NiSbSn (R-3m) by PBEsol → cell volume per atom 20.5 Å^3/atom
K2PbMo2O8 (R-3m) by MACE-MPA-0 (machine-learned potential) → cell volume per atom 18.0 Å^3/atom